Computed values

crystal, symmetry, expt., theory, result
Hg3CdAu8O16, P-4, -, r2SCAN+rVV10, D_calc 11.73 g/cm^3; cohesive energy of the solid 3.26 eV/atom
Ti3Pt2AuO, #227, -, PBEsol, D_calc 12.44 g/cm^3; decomposition energy (negative if stable) 151 meV/atom; DOS at the Fermi level 0.50 per eV per atom
LiSrCu2Sb2, P-3m1, -, r2SCAN, D_calc 5.98 g/cm^3; decomposition energy (negative if stable) 15 meV/atom; cohesive energy of the solid 3.29 eV/atom; DOS at the Fermi level 0.37 per eV per atom
Ta2Ru4CdSn, #141, -, r2SCAN+rVV10, D_calc 13.24 g/cm^3; decomposition energy (negative if stable) -46 meV/atom; cohesive energy of the solid 6.40 eV/atom
Sn2MoS2, #187, -, vdW-DF-cx, D_calc 6.11 g/cm^3; decomposition energy (negative if stable) 81 meV/atom; DOS at the Fermi level 0.33 per eV per atom
Ca2CuZnAl2Sb2O12, P42/n, -, r2SCAN, D_calc 5.61 g/cm^3; decomposition energy (negative if stable) 56 meV/atom; cohesive energy of the solid 5.11 eV/atom
ScGeSbTe4, Pnma, -, r2SCAN, D_calc 5.34 g/cm^3; decomposition energy (negative if stable) 36 meV/atom; cohesive energy of the solid 3.34 eV/atom
MgCoO2, #156, -, r2SCAN, D_calc 4.33 g/cm^3; decomposition energy (negative if stable) 109 meV/atom; cohesive energy of the solid 5.00 eV/atom
Mn13Co10B6, #225, -, r2SCAN, D_calc 7.38 g/cm^3; decomposition energy (negative if stable) 197 meV/atom; cohesive energy of the solid 4.48 eV/atom; DOS at the Fermi level 0.59 per eV per atom
Ge2SeS, P21/m, -, optB86b-vdW, D_calc 4.77 g/cm^3; decomposition energy (negative if stable) 24 meV/atom
CdSbP, P4122, -, r2SCAN, D_calc 5.44 g/cm^3; decomposition energy (negative if stable) 27 meV/atom; cohesive energy of the solid 2.44 eV/atom
Ti3TcO, #129, -, PBEsol, D_calc 6.66 g/cm^3; decomposition energy (negative if stable) 75 meV/atom; DOS at the Fermi level 0.83 per eV per atom
Hf5Si3, #140, "Hf5Si3 (D8_8 hexagonal, P63/mcm): density = 10.8 g/cm³ (calculated from lattice constants)", r2SCAN, D_calc 11.11 g/cm^3; cohesive energy of the solid 6.47 eV/atom; DOS at the Fermi level 0.95 per eV per atom
LiCu2Bi8Sb, P3m1, -, r2SCAN+rVV10, D_calc 9.03 g/cm^3; decomposition energy (negative if stable) 84 meV/atom; cohesive energy of the solid 2.76 eV/atom; DOS at the Fermi level 0.115 per eV per atom
CuZn2S2I, #156, -, r2SCAN, D_calc 4.87 g/cm^3; decomposition energy (negative if stable) 58 meV/atom; cohesive energy of the solid 3.00 eV/atom
YAl3(BO3)3(OH)3, #9, -, r2SCAN+rVV10, D_calc 3.58 g/cm^3; decomposition energy (negative if stable) 32 meV/atom; cohesive energy of the solid 6.18 eV/atom